Simulation summary

Within r²SCAN, recoil-free γ-ray resonance absorption by antimony-121 in tetragonal Ba₅In₂Sb (space group #140) is found to have a Sb Mössbauer shift δ (w.r.t. InSb) of 1.01 mm/s, an eQV_zz(Sb) of -1.39 mm/s, a principal EFG component Vzz at the Sb site of 3.17 ×10²¹ V/m² and an EFG asymmetry parameter η at the Sb site of 0.00.
hexagonal Mg₁₄CuSn (space group #187) was studied in r²SCAN, where its average Bader volume of Mg equals 12.3 Å^3, its average Bader volume of Cu equals 44.2 Å^3 and its average Bader volume of Sn equals 52.8 Å^3.
Within r²SCAN, tetragonal ordered Ba₀.₈Ca₀.₂Zn (space group #123) is found to have a ⟨q_Bader⟩(Ba) of 1.03 e, a ⟨q_Bader⟩(Ca) of 1.29 e and a ⟨q_Bader⟩(Zn) of -1.08 e.
orthorhombic BaCaZnSe₃ (space group #63) was studied in r2SCAN+rVV10, where its effective electron mass in the a direction equals 0.25 m0, its conduction-band effective mass along b equals 0.63 m0 and its effective mass of electrons along the crystallographic c axis equals 0.83 m0.
Within r²SCAN, tetragonal CaYNi₄Si₄ (space group #123) is found to have an elastic stiffness C11 of 236 GPa, an elastic stiffness C12 of 58.9 GPa, an elastic stiffness C13 of 90.5 GPa, an elastic stiffness C33 of 209 GPa, an elastic stiffness C44 of 82.8 GPa and an elastic stiffness C66 of 53.8 GPa.
monoclinic Ba₂Ca₃Pd₄ (space group #14) was studied in r²SCAN, where its ⟨q_Bader⟩(Ba) equals 1.12 e, its ⟨q_Bader⟩(Ca) equals 1.31 e and its ⟨q_Bader⟩(Pd) equals -1.54 e.
YZn11Ga (space group C2/m) was studied in r²SCAN, where its average volume per atom equals 15.3 Å3/atom.
Within r²SCAN, tetragonal Y₂Ni₄ZnP₃ (space group #115) is found to have an elastic stiffness C11 of 252 GPa, an elastic stiffness C12 of 78.5 GPa, an elastic stiffness C13 of 125 GPa, an elastic stiffness C33 of 217 GPa, an elastic stiffness C44 of 86.1 GPa and an elastic stiffness C66 of 59.9 GPa.
Within r²SCAN, BaMgGa (space group Pnma) is found to have a worst-axis ρ0λ of 28.6 ×10⁻¹⁶ Ω m².
SrGaSiH (space group P3m1) was studied in r2SCAN shifted to the HSE06 gap, where its long-wavelength index of refraction equals 3.44, its electronic contribution to the dielectric constant equals 11.8, its real part of the complex refractive index at 589 nm equals 4.61, its birefringence Δn at long wavelengths equals 0.395, its optical anisotropy Δn (589 nm) equals 0.946 and its threshold energy for direct absorption of 1 per micrometer equals 1.73 eV.
orthorhombic Ba₄SnSbO (space group #63) was studied in r2SCAN+rVV10, where its density of states at the Fermi energy equals 0.43 per eV per atom.
Within r²SCAN, tetragonal Sr₂MgPd₃Sb₄ (space group #115) is found to have a DOS at EF with SOC of 0.36 per eV per atom.
Within r2SCAN+rVV10, monoclinic Ba₂GaGeN (space group #11) is found to have a NN Ga–N separation of 1.89 Å, a NN Ga–Ge separation of 2.49 Å and a NN Ba–N separation of 2.68 Å.
hexagonal TiBi (space group #194) was studied in r²SCAN, where its absolute value of the spin moment μS at the Ti site (SOC included) equals 0.69 Bohr magnetons.
Within r2SCAN+rVV10, trigonal ZrTeSe (space group #156) is found to have a n(Zr 4d) per atom summed over filled states of 2.8, a n(Te 5s) per atom summed over filled states of 1.8, a barycentre of the filled part of the Te 5s band referenced to the Fermi energy of -11.08 eV, a n(Te 5p) per atom summed over filled states of 4.4, a barycentre of the filled part of the Te 5p band referenced to the Fermi energy of -2.58 eV and a n(Se 4p) per atom summed over filled states of 4.5.
Rb2Ti4H3F21 (space group P-1) was studied in r²SCAN, where its elastic stiffness C24 equals -2.2 GPa, its elastic stiffness C25 equals 0.6 GPa, its elastic stiffness C26 equals 1.1 GPa, its elastic stiffness C34 equals 0.7 GPa, its elastic stiffness C35 equals -0.8 GPa and its elastic stiffness C36 equals 1.9 GPa.
TaNbRhAu (space group P4mm) was studied in r²SCAN (remark: elastically unstable), where its elastic stiffness C11 equals 229 GPa, its elastic stiffness C12 equals 253 GPa, its elastic stiffness C13 equals 179 GPa, its elastic stiffness C33 equals 228 GPa, its elastic stiffness C44 equals 109 GPa and its elastic stiffness C66 equals 88.0 GPa.
triclinic Ag₃Au₂Br₈ (space group #2) was studied in r2SCAN+rVV10, where its ⟨q_Bader⟩(Ag) equals 0.53 e, its ⟨q_Bader⟩(Au) equals 0.47 e and its ⟨q_Bader⟩(Br) equals -0.32 e.
Within r2SCAN+U, Na3Ag3CoCl8 (space group R-3m) is found to have a largest spin magnetic moment in an atom-centered sphere of 2.70 Bohr magnetons.
monoclinic Ni₇Ge₃ (space group #12) was studied in r²SCAN, where its unscreened intraband plasma energy equals 3.83 eV, its smallest principal Drude plasma energy ħω_p equals 2.98 eV, its first (lowest) plasmon energy equals 18.87 eV, its −Re(ε)/Im(ε) at a wavelength of 633 nm equals 0.36, its solar absorptance at zero transmittance equals 39 % and its visible light transmission (VLT) through a 10 nm film equals 27 %.
tetragonal Gd₂O₂BrCl (space group #99) was studied in r2SCAN+rVV10, where its E_f equals -3.33 eV per atom.
Within r2SCAN+U, orthorhombic V₃F₁₀ (space group #51) is found to have a plasma frequency ωp of 1.08 eV, an RMS Fermi velocity of 1.51 ×10⁵ m/s, a figure of merit ρ0λ of 67.2 ×10⁻¹⁶ Ω m², a minimum plasma frequency of 0.18 eV, a largest principal plasma frequency of 1.60 eV and a figure of merit ρλ along the optimal transport axis of 31.7 ×10⁻¹⁶ Ω m².
orthorhombic YNi₂Cu₁₀ (space group #69) was studied in r²SCAN, where its worst-axis ρ0λ equals 13.7 ×10⁻¹⁶ Ω m².
Within r²SCAN, DyMnGe (space group Pnma) is found to have an imaginary part of the interband dielectric function at 3 eV of 11 and an imaginary part of the interband dielectric function at 5 eV of 9.4.